Calculated properties

Calculations on MoS2 (2H, freestanding monolayer, 4% biaxial tension) with Cl in place of one S atom with HSE06 (remark: depends on the cell's size; such values missed their lab check) yield a (+/0) charge transition level above the VBM of 0.76 eV, a (+/0) charge transition level below the CBM of 0.52 eV and a position of the +1/0 defect transition level relative to E_vac of -5.39 eV.
Calculations on Bi on In's site in bixbyite In2O3 [Ia-3] (on the In site with 6 O neighbours at a mean 2.19 Å, net spin 1 μB at charge +1 and 0 μB at charge 0) with r2SCAN (remark: this method missed its lab check) yield a (+/0) charge transition level above the VBM of 1.12 eV and a (+/0) charge transition level below the CBM of 0.54 eV.
With HSE06, we obtain for single O adatom on a freestanding 1T-SnS2 monolayer (remark: the same atoms are lower as another defect; such values missed their lab check) a (2+/0) charge transition level above the VBM of 0.43 eV, a (2+/0) charge transition level below the CBM of 2.10 eV and a position of the +2/0 defect transition level relative to E_vac of -7.01 eV.
Calculations on the Ni_In defect in ordered In0.75Al0.25As [P-43m] (an ordered alloy) with r2SCAN+rVV10 with HSE06 band edges (remark: spin-orbit coupling matters here, and is left out; less sure for a partly filled d or f shell; this method missed its lab check) yield a (0/-) charge transition level above the VBM of 0.46 eV and a (0/-) charge transition level below the CBM of 0.57 eV.
Calculations on a vacancy–adatom pair (V_W with an adjacent H adatom) in isolated single-layer 2H-WSe2 with r2SCAN+rVV10 with spin–orbit coupling (remark: such values missed their lab check) yield a (+/0) charge transition level above the VBM of -0.15 eV, a (+/0) charge transition level below the CBM of 1.56 eV, a position of the +1/0 defect transition level relative to E_vac of -5.23 eV, a (0/-) charge transition level above the VBM of 0.76 eV, a (0/-) charge transition level below the CBM of 0.65 eV and a position of the 0/-1 defect transition level relative to E_vac of -4.33 eV.
Calculations on the Cl_O defect in m-zirconium(IV) oxide (on the 4e site with 3 Zr + 1 O neighbours at a mean 2.21 Å) with DD-RSH-CAM (remark: a lower state may be missing; a charge may not be stable; this method missed its lab check) yield a (+/0) charge transition level above the VBM of 5.74 eV, a (+/0) charge transition level below the CBM of 0.55 eV, a (0/-) charge transition level above the VBM of 5.80 eV and a (0/-) charge transition level below the CBM of 0.49 eV.
Calculations on Au on Ga's site in zinc-blende GaP [F-43m] (net spin 1 μB at charge -1 and 0 μB at charge -2) with r2SCAN (remark: this method missed its lab check) yield a (-/2-) charge transition level above the VBM of 0.84 eV and a (-/2-) charge transition level below the CBM of 1.01 eV.
Calculations on the C_Sb defect in GaSb (gallium(III) antimonide) with r2SCAN+rVV10 with HSE06 band edges + a hydrogenic model with r2SCAN's band mass (remark: an unsure finite-size correction; spin-orbit coupling matters here, and is left out; this method missed its lab check) yield a (0/-) charge transition level above the VBM of 0.02 eV and a (0/-) charge transition level below the CBM of 0.86 eV.